Simulation summary

With DFT-HSE06, we obtain for SrCaCu2P2 in Pnnm a calculated band gap of 0.61 eV. Calculations on Y₃CI₃ in P3̄1m with DFT-r2SCAN yield a calculated band gap of 0.00 eV. Calculations on Li₃CuF₆ in R3 with DFT-r2SCAN yield a calculated band gap of 2.14 eV. Calculations on BiAl2SbO6 in P63 with r²SCAN+rVV10 yield a calculated band gap of 3.07 eV. Calculations on Ag₂PdI₆ in P3̄1m with r²SCAN+rVV10 yield a calculated band gap of 0.00 eV. Calculations on ScGa(BO₃)₂ in R3̄ with DFT-HSE06 yield a calculated band gap of 6.51 eV. With DFT-r2SCAN, we obtain for Ca₉Si₃Sb₂ in Pnma a calculated band gap of 0.68 eV. With DFT-HSE06, we obtain for ReCl₄ in C2 a calculated band gap of 2.35 eV. Calculations on PbF₄ in P4/nbm with r²SCAN+rVV10 yield a calculated band gap of 2.20 eV. Calculations on TaV₂W₂ in I4/mmm with DFT-r2SCAN yield a calculated band gap of 0.00 eV. Calculations on SrPbLu₂O₆ in R3 with DFT-r2SCAN yield a calculated band gap of 2.24 eV. Calculations on BaP2O6 in C2 with DFT-HSE06 yield a calculated band gap of 7.22 eV. With DFT-HSE06, we obtain for Sr5Pb2S2I10 in P3m1 a calculated band gap of 2.19 eV. With DFT-HSE06, we obtain for CsRbTc₂I₆ in Fm3̄m a calculated band gap of 1.94 eV. Calculations on Ba₂MnBi₂ in Ibam with DFT-HSE06 yield a calculated band gap of 1.03 eV. Calculations on LiEuAs in P-6m2 with DFT-r2SCAN yield a calculated band gap of 0.00 eV.